When YAl2GaN4 [Pmm2, orthorhombic] is calculated with DFT (r2SCAN), the static k value is 10.5.
When CsCaBrCl2 [P4/mbm, tetragonal] is calculated with DFT (PBEsol), the static k value is 8.9.
When copper(I) tetracyanoborate [P-43m, cubic] ((111) biaxial strain, ε = +1.2%) is calculated with N12, the static k value is 3.1.
We ran DFT (PBEsol) on CN [Pnnm] and found that its static k value is 6.7.